- chalcopyrite BCuSe$_{2}$: r²SCAN bulk modulus K 98 GPa
- EuFe4Al8 (space group I4/mmm): r²SCAN bulk modulus K 104 GPa
- ZrNbGa (space group I4/mmm): r²SCAN bulk modulus K 139 GPa
- In$_{2}$Sr$_{8}$Zn (space group C2/m): r²SCAN bulk modulus K 18 GPa
- Ba$_{3}$CaSn$_{2}$ (space group Ibam): r²SCAN bulk modulus K 20 GPa
- PRu$_{2}$Sb$_{3}$ (space group Pm): r²SCAN bulk modulus K 136 GPa
- AlCr$_{8}$Nb$_{3}$ (space group R3m): r²SCAN bulk modulus K 232 GPa
- Pd3Bi2Sb (space group Cmcm): r²SCAN bulk modulus K 105 GPa
- BiInNi$_{6}$ (space group P4/mmm): r²SCAN bulk modulus K 168 GPa
- Al$_{11}$S$_{16}$ (space group P$\bar{4}$m2): r²SCAN bulk modulus K 84 GPa
- NiSb$_{2}$Se$_{4}$ (space group C2/m): r2SCAN+rVV10 bulk modulus K 29 GPa
- CRu$_{3}$Sc (space group Pm$\bar{3}$m): r²SCAN bulk modulus K 253 GPa
- Er$_{2}$Ge$_{2}$Mg (space group P4/mbm): r²SCAN bulk modulus K 82 GPa
- As$_{2}$Ba$_{2}$CuO$_{8}$ (space group C2/m): r²SCAN bulk modulus K 58 GPa
- AsMnZr (space group P$\bar{6}$2m): r²SCAN bulk modulus K 128 GPa
- Sc5CoNi4 (space group P4/mmm): r²SCAN bulk modulus K 112 GPa
- Ba8IrPt3 (space group R-3m): r2SCAN+rVV10 bulk modulus K 15 GPa
- Li$_{2}$MoO$_{6}$Te (space group P2$_{1}$/c): r²SCAN bulk modulus K 54 GPa
- BaF$_{5}$Sc (space group Immm): r²SCAN bulk modulus K 59 GPa
- Ca$_{2}$MnP$_{3}$Pt$_{7}$ (space group I$\bar{4}$m2): r²SCAN bulk modulus K 163 GPa
- RhSe$_{2}$Y$_{3}$ (space group Immm): r²SCAN bulk modulus K 76 GPa
- CaLa$_{9}$Y$_{2}$ (space group P4/mmm): r²SCAN bulk modulus K 25 GPa
- H$_{4}$K$_{2}$Pd (space group I4/mmm): r²SCAN bulk modulus K 16 GPa
- Cr2P3 (space group C2/m): r²SCAN bulk modulus K 96 GPa